First-principles data

We ran DFT-PBEsol on Rb2MgCl2Br2 [I4/mmm] and found that its ΔH$_{f}$ is -1.91 eV per atom.
When triclinic Sn$_{3}$Ga$_{2}$Mg$_{2}$ [P$\bar{1}$] is calculated with DFT-r2SCAN, the ΔH$_{f}$ is 0.05 eV per atom.
When ScCu5Sb [P4/mmm] is calculated with MS-PBEl (remark: doubtful: it includes the strain energy of another functional's geometry), the ΔH$_{f}$ is 0.04 eV per atom.
When Ag9Cu [Pmmm] is calculated with r2SCAN+SOC, the ΔH$_{f}$ is 0.04 eV per atom.
We ran DFT (LDA) on Zr3W3Ir2 [Pmm2] (remark: doubtful: it includes the strain energy of another functional's geometry) and found that its ΔH$_{f}$ is -0.24 eV per atom.
When trigonal VW$_{2}$Se$_{4}$Te$_{2}$ [P3m1] is calculated with r2SCAN+rVV10, the ΔH$_{f}$ is -0.49 eV per atom.
When trigonal IrCo$_{6}$Ge$_{4}$ [P3m1] is calculated with SevenNet-0 (machine-learned potential), the ΔH$_{f}$ is -0.12 eV per atom.
When monoclinic Cu$_{7}$AgO$_{4}$ [C2/m] is calculated with SevenNet-l3i5 (machine-learned potential), the ΔH$_{f}$ is -0.40 eV per atom.
We ran DFT (LDA) on Sn3Hg3Se5Te [P3m1] (remark: doubtful: it includes the strain energy of another functional's geometry) and found that its ΔH$_{f}$ is -0.27 eV per atom.
We ran DFT-r2SCAN on monoclinic Sn$_{2}$TiMoSe$_{8}$ [C2/m] and found that its ΔH$_{f}$ is -0.58 eV per atom.
When trigonal Sn$_{3}$MoS$_{4}$Se$_{4}$ [P3m1] is calculated with DFT (LDA) (remark: doubtful: it includes the strain energy of another functional's geometry), the ΔH$_{f}$ is -0.38 eV per atom.
When orthorhombic VTiO$_{4}$ [Pmmm] is calculated with MS0 (remark: doubtful: it includes the strain energy of another functional's geometry), the ΔH$_{f}$ is -2.96 eV per atom.
When tetragonal Zn$_{4}$Pd$_{3}$Mn [P4/mmm] is calculated with DFT-r2SCAN (remark: doubtful: it includes the strain energy of another functional's geometry), the ΔH$_{f}$ is -0.44 eV per atom.
We ran WC on BaFeO2H [P4/mmm] (remark: doubtful: it includes the strain energy of another functional's geometry) and found that its ΔH$_{f}$ is -1.55 eV per atom.
When cubic ordered ScAs$_{0.5}$Sb$_{0.5}$ [Fd$\bar{3}$m] is calculated with rMS-RPBEl (remark: doubtful: it includes the strain energy of another functional's geometry), the ΔH$_{f}$ is -1.18 eV per atom.
When monoclinic TiCs$_{2}$F$_{2}$Br$_{4}$ [C2/m] is calculated with SCAN+rVV10 (remark: doubtful: it includes the strain energy of another functional's geometry), the ΔH$_{f}$ is -2.46 eV per atom.
When CuZn2P2O8 [P-1] is calculated with MACE-MPA-0 (machine-learned potential), the ΔH$_{f}$ is -1.94 eV per atom.
When monoclinic RhTiCoSe$_{4}$ [Cm] is calculated with DFT-PBEsol, the ΔH$_{f}$ is -0.68 eV per atom.
We ran WC on cubic ordered Hf$_{0.5}$Ti$_{0.5}$Br$_{3}$ [Fm$\bar{3}$m] (remark: not the ground state; doubtful: it includes the strain energy of another functional's geometry) and found that its ΔH$_{f}$ is -1.26 eV per atom.
When monoclinic Sn$_{2}$PtLa [P2$_{1}$/m] is calculated with DFT-r2SCAN (remark: doubtful: it includes the strain energy of another functional's geometry), the ΔH$_{f}$ is -0.94 eV per atom.
When GaAl4P2As3 [I-4m2] is calculated with DFT-HSE06, the ΔH$_{f}$ is -0.62 eV per atom.
When hematite (Fe$_{2}$O$_{3}$) is calculated with DFT-PBEsol (remark: doubtful), the ΔH$_{f}$ is -1.25 eV per atom. Experimentally, it has a formation enthalpy of -824.2 kJ/mol.
We ran DFT-PBEsol on TeSe [P63/mmc] and found that its ΔH$_{f}$ is 0.13 eV per atom.
We ran r2SCAN+D4 on tetragonal Yb$_{4}$Sb$_{2}$O [I4/mmm] (remark: doubtful: it includes the strain energy of another functional's geometry) and found that its ΔH$_{f}$ is -2.09 eV per atom.